Computed values

| compound | space group | case | measured | functional | calculated band gap [eV] |
|---|---|---|---|---|---|
| Al2In3N3As2 | R3m | external pressure of 1.5 GPa | - | HISS | 0.00 |
| NbWC2 | Pmm2 | lattice fixed to that of WMoC2 | - | LDA | 0.00 |
| ScSe2 | C2/m | - | - | HSE03 | 0.00 |
| CsRbLi2I4 | Imm2 | -1% biaxial strain in the (100) plane | - | DSH | 6.23 |
| HgCu2GeS2Te2 | C2 | +2% equibiaxial strain in (010) | - | PBEsol | 0.00 |
| sodium thioantimonate | I-43m | - | - | r2SCAN-L | 2.21 |
| cubic strontium titanate | - | +2.25% [110]/[001] shear strain | unstrained SrTiO3 (Pm-3m): band gap 3.2 eV (298 K) | RS-DDH | 3.41 |
| TiSc2CaO6 | R-3 | lattice fixed to that of CaSc2HfO6 | - | HSE06 | 5.10 |
| CdZn2BeS4 | P-42m | lattice fixed to that of BeZn2CdSe4 | - | HISS | 3.19 |
| Al2AgPtTi2 | P-6m2 | - | - | HSE06 | 0.00 |
| BaCaSe2 | P63/mmc | - | - | WC | 1.61 |
| Co2CaSiP | I4mm | - | - | HSE06 | 0.00 |